AMSET (on r2SCAN's bands) gives Bi2Mg10Te7 (bismuth magnesium telluride) (Imm2, no. 44) (light: 520, lifetime: 1, gap: HSE06, bands: semilocal) an electron mobility μn in the solar cell of 271.8 cm²/Vs and a μp in the cell of 15.0 cm²/Vs.
AMSET (on r2SCAN's bands) gives ordered Ga0.8Al0.2As (I-4, no. 82) (light: sun, lifetime: 1, gap: HSE06, bands: semilocal) an electron mobility μn in the solar cell of 4366.4 cm²/Vs and a μp in the cell of 289.6 cm²/Vs.
AMSET (on r2SCAN's bands) gives TlPb2O2I (P21/m) (light: 405, lifetime: 1, gap: HSE06, bands: semilocal) an electron mobility μn in the solar cell of 15.7 cm²/Vs and a μp in the cell of 2.6 cm²/Vs.
AMSET (on r2SCAN's bands) gives ordered AlSb0.25As0.75 (P-43m, no. 215) (light: 638, lifetime: 1, gap: HSE06, bands: semilocal) an electron mobility μn in the solar cell of 1013.9 cm²/Vs and a μp in the cell of 217.0 cm²/Vs.
AMSET (on r2SCAN's bands) gives RhSCl (P63mc, no. 186) (light: 405, lifetime: 1, gap: HSE06, bands: semilocal) an electron mobility μn in the solar cell of 16.4 cm²/Vs and a μp in the cell of 9.9 cm²/Vs.
AMSET (on r2SCAN's bands) gives MgInAlSiAs4 (I-4, no. 82) (light: lamp, lifetime: 1, gap: HSE06, bands: semilocal) an electron mobility μn in the solar cell of 692.6 cm²/Vs and a μp in the cell of 126.5 cm²/Vs.
AMSET (on r2SCAN's bands) gives Na3LaBi2Se6 (sodium lanthanum bismuth selenide) (C2/m, no. 12) (light: 520, lifetime: 1, gap: HSE06, bands: semilocal) an electron mobility μn in the solar cell of 4.8 cm²/Vs and a μp in the cell of 13.1 cm²/Vs.
AMSET (on r2SCAN's bands) gives CdAlSbSe (Pmn21, no. 31) (light: sun, lifetime: 1, gap: HSE06, bands: semilocal) an electron mobility μn in the solar cell of 676.2 cm²/Vs and a μp in the cell of 138.4 cm²/Vs.